Within DFT-r2SCAN, BaSr2Ag2 (P21/m) is found to have an unscreened Drude ħω_p of 2.65 eV, a lowest bare plasma energy over all polarisations of 2.32 eV, a lowest plasmon energy of 8.05 eV, a negative of the ratio of the real to the imaginary part of the permittivity at 633 nm of 0.83, a solar absorptance of an opaque sample of 38 % and a VLT (10 nm film) of 49 %.

tetragonal Sr2MgPt4Sn3 (P-4m2) was studied in DFT-r2SCAN, where its unscreened Drude ħω_p equals 4.46 eV, its lowest bare plasma energy over all polarisations equals 3.73 eV, its lowest plasmon energy equals 11.99 eV, its negative of the ratio of the real to the imaginary part of the permittivity at 633 nm equals 0.62, its solar absorptance of an opaque sample equals 37 % and its VLT (10 nm film) equals 39 %.

LaAc2ThP4 (P2/m) was studied in r²SCAN+rVV10, where its unscreened Drude ħω_p equals 3.40 eV, its lowest bare plasma energy over all polarisations equals 3.33 eV, its lowest plasmon energy equals 1.04 eV, its photon-energy span of the clear window above the plasmon equals 0.38 eV, its solar absorptance of an opaque sample equals 66 % and its VLT (10 nm film) equals 48 %.

orthorhombic LaSc2NiIr2Sn3 (Amm2) was studied in DFT-r2SCAN, where its unscreened Drude ħω_p equals 3.43 eV, its lowest bare plasma energy over all polarisations equals 2.28 eV, its lowest plasmon energy equals 14.54 eV, its solar absorptance of an opaque sample equals 45 %, its VLT (10 nm film) equals 22 % and its hyperbolic window width equals 0.00 eV.

orthorhombic Ba2PtSi3 (Fmmm) was studied in DFT-r2SCAN, where its unscreened Drude ħω_p equals 2.80 eV, its lowest bare plasma energy over all polarisations equals 1.39 eV, its lowest plasmon energy equals 11.50 eV, its solar absorptance of an opaque sample equals 56 %, its VLT (10 nm film) equals 54 % and its hyperbolic window width equals 0.00 eV.

L12 Pt3Zn (Pm-3m) was studied in DFT-r2SCAN, where its unscreened Drude ħω_p equals 6.59 eV, its negative of the ratio of the real to the imaginary part of the permittivity at 633 nm equals 0.21, its solar absorptance of an opaque sample equals 31 %, its VLT (10 nm film) equals 15 % and its average interband ε₂ between 800 and 2500 nm equals 34.

Within DFT-r2SCAN, tetragonal FeRhPd6 (P4/mmm) is found to have an unscreened Drude ħω_p of 5.12 eV, a lowest bare plasma energy over all polarisations of 4.85 eV, a lowest plasmon energy of 7.87 eV, a negative of the ratio of the real to the imaginary part of the permittivity at 633 nm of 0.53, a solar absorptance of an opaque sample of 28 % and a VLT (10 nm film) of 16 %.

Within DFT-r2SCAN, tetragonal TaV5Pt2 (P-4m2) is found to have an unscreened Drude ħω_p of 2.59 eV, a lowest bare plasma energy over all polarisations of 2.12 eV, a lowest plasmon energy of 14.18 eV, a negative of the ratio of the real to the imaginary part of the permittivity at 633 nm of 0.18, a solar absorptance of an opaque sample of 35 % and a VLT (10 nm film) of 13 %.

Within DFT-r2SCAN, monoclinic Rh6PtAl (C2/m) is found to have an unscreened Drude ħω_p of 3.67 eV, a lowest bare plasma energy over all polarisations of 3.29 eV, a negative of the ratio of the real to the imaginary part of the permittivity at 633 nm of 0.89, a solar absorptance of an opaque sample of 23 %, a VLT (10 nm film) of 12 % and a hyperbolic window width of 0.00 eV.

Within DFT-r2SCAN, monoclinic Mg2Ag2Al (C2/c) is found to have an unscreened Drude ħω_p of 6.43 eV, a lowest bare plasma energy over all polarisations of 5.88 eV, a lowest plasmon energy of 11.57 eV, a negative of the ratio of the real to the imaginary part of the permittivity at 633 nm of 0.28, a solar absorptance of an opaque sample of 29 % and a VLT (10 nm film) of 14 %.

Within DFT-r2SCAN, monoclinic Y2RhZn3 (Cm) is found to have an unscreened Drude ħω_p of 3.57 eV, a lowest bare plasma energy over all polarisations of 2.69 eV, a lowest plasmon energy of 13.15 eV, a negative of the ratio of the real to the imaginary part of the permittivity at 633 nm of 0.48, a solar absorptance of an opaque sample of 36 % and a VLT (10 nm film) of 29 %.

TaVMo3 (Cmcm) was studied in DFT-r2SCAN, where its unscreened Drude ħω_p equals 6.78 eV, its lowest bare plasma energy over all polarisations equals 6.13 eV, its lowest plasmon energy equals 11.17 eV, its negative of the ratio of the real to the imaginary part of the permittivity at 633 nm equals 0.06, its solar absorptance of an opaque sample equals 33 % and its VLT (10 nm film) equals 14 %.